Within DFT-HSE06, an O vacancy with added 2 H near the interface of amorphous ZrO2 on amorphous Al2O3 (0.1 Å into the amorphous Al2O3 from interface 1) (remark: one site in one model; not checked against measurements) is found to have a total binding energy with respect to 2 isolated H atoms (positive = stable), Fermi level at the a-ZrO₂ conduction band edge of 5.46 eV.
V_O with 2 added H near the m-HfO₂(001)/a-SiO₂ interface (depth in a-SiO₂ = 6.2 Å, relative to interface 1) was studied in DFT-HSE06 (remark: one site in one model; includes a wider rearrangement of the stack; the passivant doesn't stay bonded at the defect; an unsure charge correction; not checked against measurements), where its binding energy (positive if bound) relative to 2 free H atoms (Fermi level at the VBM of monoclinic HfO2) equals 9.85 eV and its binding energy (positive if bound) relative to 2 free H atoms (Fermi level at mid-gap of monoclinic HfO2) equals 4.17 eV.
an O vacancy with added 2 H near the interface of amorphous La2O3 on amorphous SiO2 (0.5 Å into the amorphous La2O3 from interface 1) was studied in DFT-HSE06 (remark: one site in one model; a nearby site is lower; a lower state of another sort isn't counted; includes a wider rearrangement of the stack; a lower structure may be missing; the passivant doesn't stay bonded at the defect; an unsure charge correction; not checked against measurements), where its −ΔE for the capture of 2 free H atoms, EF at the VBM of a-La₂O₃ equals 10.95 eV and its binding energy of 2 H relative to free atoms (positive = bound), with the Fermi level at midgap of amorphous La₂O₃ equals 6.23 eV.
an O vacancy with added 2 H near the interface of amorphous SiO2 on amorphous InGaZnO4 (2.2 Å into the amorphous InGaZnO4 from interface 2) was studied in HISS (remark: one site in one model; the defect moves or rebonds away from this site; an unsure charge correction; a lower structure may be missing; the passivant doesn't stay bonded at the defect; includes a wider rearrangement of the stack; not checked against measurements), where its energy released on binding 2 free H atoms at constant charge +2 equals 5.07 eV.
an O vacancy with added 2 H near the interface of amorphous Al2O3 on amorphous SiO2 (2.6 Å into the amorphous Al2O3 from interface 1) was studied in DFT-HSE06 (remark: one site in one model; not checked against measurements), where its energy released on binding 2 free H atoms at constant charge 0 equals 5.99 eV and its total binding energy with respect to 2 isolated H atoms (positive = stable), Fermi level at the a-Al₂O₃ conduction band edge equals 5.99 eV.
the V_O + 2H defect close to the GeO₂/Ge(001) interface (depth in a-GeO₂ = 0.4 Å, relative to interface 1) was studied in HISS (remark: one site in one model; not checked against measurements), where its energy released on binding 2 free H atoms at constant charge +2 equals 5.84 eV, its energy released on binding 2 free H atoms at constant charge +1 equals 5.05 eV, its energy released on binding 2 free H atoms at constant charge 0 equals 5.30 eV, its binding energy w.r.t. 2 gas-phase H atoms (positive when bound), Fermi level at the valence band edge of Ge equals 5.56 eV, its binding energy relative to 2 atomic H (positive if bound), Fermi level at the center of the Ge bandgap equals 5.30 eV and its dissociation energy into 2 free H atoms, Fermi level at the CBM of Ge equals 5.30 eV.
an O vacancy with added 2 H near the interface of amorphous HfO2 on amorphous Al2O3 (0.1 Å into the amorphous Al2O3 from interface 1) was studied in DFT-r2SCAN (remark: one site in one model; the defect moves or rebonds away from this site; a lower structure may be missing; a nearby site is lower; a lower state of another sort isn't counted; not checked against measurements), where its energy released on binding 2 free H atoms at constant charge +2 equals 3.39 eV.
an N vacancy decorated with 2 H atoms in the interfacial region of Si₃N₄ on the polar faces of Al₀.₂₅Ga₀.₇₅N (in Al₀.₂₅Ga₀.₇₅N, 1.4 Å from the metal-polar Al₀.₂₅Ga₀.₇₅N(0001)/Si₃N₄ interface (no. 1)) was studied in DFT-r2SCAN (remark: one site in one model; not checked against measurements), where its energy released on binding 2 free H atoms at constant charge -1 equals 4.08 eV.
In-deficient site (V_In) with 2 H added, close to the a-HfO₂/a-In₂O₃ interface (depth in a-In₂O₃ = 3.0 Å, relative to interface 1) was studied in DFT-HSE06 (remark: one site in one model; includes a wider rearrangement of the stack; a broken-symmetry spin state; not checked against measurements), where its energy released on binding 2 free H atoms at constant charge +2 equals 8.32 eV.
Within HISS, an N vacancy with added 2 H near the interface of SiO2 on the polar faces of GaN (1.3 Å into the GaN from interface 1, the Ga face, (0001), of GaN against SiO2) (remark: one site in one model; the defect moves or rebonds away from this site; includes a wider rearrangement of the stack; an unsure charge correction; the passivant doesn't stay bonded at the defect; its depth differs with its charge; not checked against measurements) is found to have an energy released on binding 2 free H atoms at constant charge +3 of 4.05 eV, an energy released on binding 2 free H atoms at constant charge +2 of 4.65 eV, an energy gained on binding 2 isolated hydrogen atoms, Fermi level at the VBM of GaN of 7.45 eV and a binding energy relative to 2 free H atoms (positive if bound), Fermi level at mid-gap of GaN of 4.67 eV.
an O vacancy with added 2 H near the interface of Al2O3 on GaN(0001) (0.8 Å into the amorphous Al2O3 from interface 1, the Ga face, (0001), of GaN against Al2O3) was studied in HISS (remark: one site in one model; a lower structure may be missing; the passivant doesn't stay bonded at the defect; a nearby site is lower; a lower state of another sort isn't counted; not checked against measurements), where its energy gained on binding 2 isolated hydrogen atoms, Fermi level at the VBM of GaN equals 7.64 eV.
Within DFT-r2SCAN, a Si vacancy with 2 added H atoms near the Si₂N₂O/Si(001) interface (3.5 angstroms inside the silicon from interface 1) (remark: one site in one model; a broken-symmetry spin state; an unsure charge correction; not checked against measurements) is found to have an energy released on binding 2 free H atoms at constant charge +1 of 7.65 eV, a binding energy w.r.t. 2 gas-phase H atoms (positive when bound), Fermi level at the valence band edge of Si of 7.53 eV and a binding energy relative to 2 atomic H (positive if bound), Fermi level at the center of the Si bandgap of 7.15 eV.